Calculated properties

r2SCAN meta-GGA gives NaAlSbH (P6₃mc) an electron effective mass m* of 0.28 m_0.